Computed values

HCOOH* dissociation to HCOO* and H* on the Ru(10-15) surface with 1.8 preadsorbed EtCp ligands per nm², 1.69 nm² cell | rev-vdW-DF2 (remark: this method missed its lab check on clean surfaces' barriers) | E_a of the reverse step, with the products adsorbed apart as the reference: 1.88 eV
decomposition of Si3H8* to SiH3SiHSiH3* + H* over Ni/Si-terminated NiSi(111) in the presence of coadsorbed CO (8.6 nm⁻²), 1.16 nm² cell | optB88-vdW//rev-vdW-DF2 (remark: the same calculation in rev-vdW-DF2 missed its lab check on clean surfaces' barriers; the surface itself rearranges; the layer rearranges into a higher form than its reference, and a lower one may exist; the barrier may be too high, as the path starts above the reactants' lowest state) | E_a of the reverse step, with the products adsorbed apart as the reference: 1.56 eV
dissociation of adsorbed SiH2I2 into adsorbed SiHI2 and H on O-covered, Si-terminated tetragonal WSi2(112) (12.9 O nm⁻²), 1.24 nm² cell | rev-vdW-DF2 (remark: this method missed its lab check on clean surfaces' barriers; the surface itself rearranges; may include a further rebuilding of the surface) | E_a of the reverse step, with the products adsorbed apart as the reference: 1.54 eV | transition-state energy referenced to the vapor-phase reactant: 0.48 eV
dissociation of adsorbed NH3 into adsorbed NH2 and H on F-precovered Ir(211) (14.6 F atoms per nm²), 1.09 nm² cell | rev-vdW-DF2 (remark: this method missed its lab check on clean surfaces' barriers; the layer rearranges into a lower form than its reference; the layer rearranges into a higher form than its reference, and a lower one may exist; the layer has a lower arrangement that the search missed; the barrier may be too high, as the path starts above the reactants' lowest state; the surface itself rearranges) | E_a of the reverse step, with the products adsorbed apart as the reference: 1.38 eV